Simulation summary

Ru [P63/mmc, hexagonal], compressive loading in the [10-10] direction, uniaxial stress state / r2SCAN (remark: past the first instability in r2SCAN) / distance between the Ru-Ru neighbours that the load stretches most (at 11% compressive strain) 2.870 Å / distance between the Ru-Ru neighbours that the load stretches most (at 12% compressive strain) 2.916 Å / distance between the Ru-Ru neighbours that the load stretches most (at 12.2% compressive strain) 2.931 Å / distance between the Ru-Ru neighbours that the load stretches most (at 12.5% compressive strain) 2.955 Å / distance between the Ru-Ru neighbours that the load stretches most (at 12.8% compressive strain) 2.966 Å
AlRu [Pm-3m, cubic], fully relaxed (110)[1-11] shear deformation / r2SCAN / distance between the Ru-Ru neighbours that the load stretches most (at 17.5% shear strain) 3.255 Å